Calculated properties

crystal  symmetry  method  remark  result
Li<sub>4</sub>FeSb<sub>2</sub>  P4/nmm  DFT-r2SCAN  -  largest atomic moment 3.13 μB; magnetisation 0.00 T; lead of parallel spins over the best other order -274 meV per magnetic atom
Cu<sub>3</sub>Cl<sub>4</sub>  I-42m  B3LYP  -  largest atomic moment 0.23 μB; magnetisation 0.01 T
Ti<sub>3</sub>Te<sub>4</sub>  P6<sub>3</sub>/m  r²SCAN+rVV10  -  largest atomic moment 0.83 μB; magnetisation 0.03 T; size of the spin polarisation at Fermi level 30 %; lead of parallel spins over the best other order -36 meV per magnetic atom
TiMoSn  Cmcm  DFT-r2SCAN  the magnetic order is undecided  largest atomic moment 0.19 μB; magnetisation 0.05 T; size of the spin polarisation at Fermi level 11 %; lead of parallel spins over the best other order 1.8 meV per magnetic atom